DFT results

Crystal, Theory, Remark, "k_hop,down per path (T = 25 °C) [s⁻¹]", "k_hop,down per path (T = 100 °C) [s⁻¹]", "k_hop,down per path (T = 250 °C) [s⁻¹]", "k_hop,down per path (T = 400 °C) [s⁻¹]"
"single Cu adatom at an A-type step on Cu(111) with 50% Ni in the edge row, at every other site", transition-state theory on PBEsol with r2SCAN+rVV10's prefactor, the same calculation in r2SCAN+rVV10 missed its lab check on barriers; the added element's arrangement is assumed, 1000, 75000, 1e+07, 1.6e+08
lone Cu adatom on stepped Ir(111) at the B step (triangular microfacet), transition-state theory on r2SCAN+rVV10, this method missed its lab check on barriers; the program warned about an electronic state, 190000, 5e+06, 2.1e+08, 1.7e+09
"Rh/Rh(111), single adatom at a B-type step with alternating Rh and Zn edge atoms", transition-state theory on RPBE with PBEsol's prefactor, "the same calculation in r2SCAN+rVV10 missed its lab check on barriers; the adatom is metastable, as it's lower once it enters or rearranges the surface; the added element's arrangement is assumed", 0.030, 18, 25000, 1.4e+06
"a single Ru adatom at a B step (with a triangular microfacet), with Mg in every third site of its edge, of Ru(0001)", transition-state theory on r2SCAN+rVV10 with PBEsol's prefactor, "this method missed its lab check on barriers; the adatom is metastable, as it's lower once it enters or rearranges the surface; the program warned about an electronic state; functionals disagree on its spin; the slab's magnetism may be an artefact; the added element's arrangement is assumed", 0.0051, 4.7, 11000, 860000